Calculated properties

PBE0-D3(BJ)//ωB97X-D3(BJ) gives the gas-phase DI process e⁻ + CF₂CFCF₂ → 2e⁻ + C₂F₃⁺ + CF₂ (parent molecule: pentafluoroallyl radical) (remark: not checked against measurements; a ground state's spin is unsure) a thermochemical threshold at 0 K of 13.40 eV.

PBE0-D3(BJ)/SMD//B3LYP-D4 with no outer waters predicts that the reaction of [Ba(H₂O)₉]²⁺ with NH₃ in water to give [Ba(NH₃)(H₂O)₈]²⁺ and H₂O (remark: the same calculation in ωB97M-V/SMD missed its lab check; the method's mean absolute error on like measurements is 8.8 log units) has a log10 K_assoc at T = 25 °C of -0.7.

DD-PBE0 on HSE06 geometries gives the Al_Sn defect in cassiterite (tin dioxide) (charge 0, spin 1/2, about C2v symmetry, nucleus: Al with 6 O at 1.85 to 2.12 Å, part of the defect, 2.12 Å from the atom with the most spin) (remark: the isotropic part lacks core polarization) an isotropic ²⁷Al HFCC of -11.5 MHz and a b(²⁷Al) = (A_∥ − A_iso)/2 of 0.90 MHz.

r2SCAN+rVV10//rev-vdW-DF2 gives the SiI₃CH₃ adsorbate on (021)-oriented C49 TiSi₂ terminated by its Si plane (lattice constants a < c < b) (remark: the same calculation in rev-vdW-DF2 missed its lab check) an adsorption energy E_ads (negative = bound) of -0.53 eV and an E_form using CH₄, SiH₄, HI and H₂ gases as references of -2.56 eV.

r2SCAN-D4/SMD//B3LYP-D4 predicts that the aqueous-phase reaction between H₃PO₄ and InCl₂(NH₂)(H₂O) giving P(O)(OH)₂(OInCl₂(H₂O)) and NH₃ (undissociated molecules at 1 mol/L in pure water, no explicit solvent) (remark: checked against only a few measurements) has a reaction free energy at 25 °C of 4.3 kJ mol⁻¹.

LDA on r2SCAN+rVV10 geometries predicts that the Si_Hf defect at the head-to-tail 90° (011) domain wall in Pca21 Hf₀.₅Zr₀.₅O₂ (a twin that exchanges b and c, by the operation (a,c,b), cations ordered in planes that alternate along a, charge 0, defect at (0, 0, 0) of the non-polar parent's cell, one defect per 75 Å² of wall, wall moving with oxygen staying in its cation tetrahedron) (remark: not checked against measurements) has a DW migration barrier, defect-free, same wall area of 0.088 eV.

PBE0-D3(BJ) gives gaseous Ge(nPr)4 a Ge-C bond length (central atom to ligand) of 1.961 Å, a partial charge on the central Ge from IAO population analysis of 0.96 e and a q(Ge) of the central atom from Bader analysis of 1.56 e.

r2SCAN+rVV10 gives a free-standing (110) film of 8 cation layers cut from cubic (Fm-3m) ZrO2 (bare) (remark: not checked against measurements) a parent bulk phase energy with the monoclinic (P21/c) bulk set to zero of 138.1 meV per cation.

rev-vdW-DF2 predicts that I adatom layer on the (0001) face of ruthenium (1.02 nm² cell) has a work function Φ at 6.9 nm⁻² of 4.61 eV, an average QTAIM (Bader) charge per adsorbate at 6.9 nm⁻² of -0.19 e, a work function Φ at 7.9 nm⁻² of 4.90 eV, an average QTAIM (Bader) charge per adsorbate at 7.9 nm⁻² of -0.15 e, a work function Φ at 8.8 nm⁻² of 4.56 eV and an average QTAIM (Bader) charge per adsorbate at 8.8 nm⁻² of -0.15 e.

TASK gives pseudomorphically strained In₀.₅Ga₀.₅P layer on GaAs(001) (interface 2) (remark: the alloy is an ordered stand-in; not checked against measurements) a conduction band offset (CBM of In0.5Ga0.5P less that of GaAs) of 0.22 eV.

ωB97M-V/SMD//B3LYP-D4 gives the aqueous oxidation of the Si-Si bond of Si(SiH3)2F-SiH3 (a cluster model of silicon) by HO2⁻ (3 further explicit waters, etchant at 1 mol/L, multistep oxidation) (remark: this method missed its lab check; rough, as its top isn't a saddle) an overall free-energy barrier ΔG‡ (25 °C, largest climb from the reactants or any earlier minimum, even an off-pathway one) of 29.8 kJ mol⁻¹, a decadic logarithm of the Eyring–Polanyi rate per bond in s⁻¹ at 25 °C with etchant at 1 mol dm⁻³ of 7.6 and a base-10 logarithm of the second-order rate constant per bond in L/(mol·s) from the Eyring equation at 25 °C and infinite dilution of 9.4.

transition-state theory on ωB97M-V//PBE0-D3(BJ) predicts that the gas-phase reaction SiF3(NHiPr) → SiF3(NH2) + propene (remark: not checked against measurements) has a log10[k∞(200 °C)/s⁻¹] of -19.8, a log10[k∞(300 °C)/s⁻¹] of -14.0 and a log10[k∞(400 °C)/s⁻¹] of -9.9.

optB88-vdW on rev-vdW-DF2 geometries gives an ordered monolayer of the alkyne C20H38 (R-C≡CH → RCC* + ½ H2, R = octadecyl) on (100) face of bare copper (3.94 molecules per nm², 1 per cell) (remark: this kind of calculation missed its lab check; such changes were mostly too negative; noisy by about 0.05 eV) a work function difference (coated minus uncoated) of -1.58 eV.

ωB97M-V//r2SCAN+rVV10 gives the reaction Zn(NMe2)2* → Zn vacancy + Zn(NMe2)2(g) at a top Zn atom (originally bonded to 5 F) on (110) surface of ZnF₂ (1.65 nm² cell) (remark: not checked against measurements; a state may be metastable) an E_des of the etch product of 3.16 eV.

ωB97M(2)//PBE0-D3(BJ) gives the gas-phase reaction AlCpCl2 → AlCl2 + Cp (remark: not checked against measurements) an enthalpy of bond dissociation at 298 K of 342.3 kJ mol⁻¹.

CCSD(T)//PBE0-D3(BJ) gives the gas-phase reaction Zr(NMe2)3(OEt) → Zr(NMe2)2(OEt) + NMe2 (remark: not checked against measurements) an enthalpy of bond dissociation at 298 K of 368.5 kJ mol⁻¹.